DFT results

Formula, Case, Functional, Remark, Minimum Ru–Ru bond length [angstrom], Maximum bond distance r_max(Ru–Ru) [angstrom], Ru–C bond length to the adsorbate [angstrom]
bare Ru(0001), "surface Ru atom (bonded to 9 Ru, and to C of the adsorbate; 0.1 Å above the adsorbate-free surface's top heavy atom; one of 2 alike) beside intact adsorbed W(CO)6, coverage 0.99 per nm²", r²SCAN+rVV10, "at best metastable, as a reacted form is lower", 2.68, 2.76, 2.01